DFT results

At the harmonic transition-state theory on RPBE//rev-vdW-DF2 level, decomposition of adsorbed CH3OH to adsorbed CH3 and adsorbed OH on Mo(321) with 10.8 preadsorbed F atoms per nm² (surface cell area 1.11 nm²) (remark: a structure isn't fully relaxed; the reactant is unbound in this method, so this means little) shows a log10(kf/s⁻¹) at 200 °C of 5.3, a log10(kf/s⁻¹) at 300 °C of 7.2 and a log10(kf/s⁻¹) at 400 °C of 8.6.

According to harmonic transition-state theory on r2SCAN+rVV10//rev-vdW-DF2, on Ir(111), the step Ir(cyclo-C(CHCH3)CHCHCHCH)(CO)2(a) → Ir(CO)2(a) + cyclo-C(CHCH3)CHCHCHCH(a) (remark: the same calculation in rev-vdW-DF2 missed its lab check on barriers; an adsorbate's ring lies on the surface, and has nearly left its metal) has a log10(kf/s⁻¹) at 200 °C of 6.2, a log10(kf/s⁻¹) at 300 °C of 7.4 and a log10(kf/s⁻¹) at 400 °C of 8.2.

At the harmonic transition-state theory on RPBE//rev-vdW-DF2 level, the reaction Rh(EtCp)(chd)* → Rh(chd)* + (EtCp)* on Rh(100) (chd: 1,3-cyclohexadiene) (remark: the path may rise further; only an estimate, as no saddle converged; the reactant is unbound in this method, so this means little) shows a log10(kf/s⁻¹) at 200 °C of 9.8, a log10(kf/s⁻¹) at 300 °C of 10.3 and a log10(kf/s⁻¹) at 400 °C of 10.6.

At the harmonic transition-state theory on optB88-vdW//rev-vdW-DF2 level, the reaction Ru(CH2CHCH2)2(cod)* → Ru(CH2CHCH2)2* + cod* on Ru(0001) precovered with 7.5 CO per nm² (1.59 nm² cell, cod: 1,5-cyclooctadiene) (remark: the same calculation in rev-vdW-DF2 missed its lab check on clean surfaces' barriers; only an estimate, as no saddle converged; may be too fast, as any rise to the separated fragments isn't counted) shows a log10(kf/s⁻¹) at 200 °C of -11.6, a log10(kf/s⁻¹) at 300 °C of -7.1, a log10(kf/s⁻¹) at 400 °C of -3.9 and a log10 of the reactive sticking probability at 300 °C, assuming no blocking by the layer of -9.6.

At the harmonic transition-state theory on RPBE//rev-vdW-DF2 level, the reaction Ni(cyclo[CCHCHCHCH])* → Ni* + cyclo[CCHCHCHCH]* on Al-terminated NiAl(100) (remark: the saddle has no imaginary mode on a rigid slab) shows a log10(kf/s⁻¹) at 200 °C of 9.5, a log10(kf/s⁻¹) at 300 °C of 10.2, a log10(kf/s⁻¹) at 400 °C of 10.7 and a log10 of the reverse reaction rate per site in s⁻¹ at unit coverages and 300 °C of 9.4.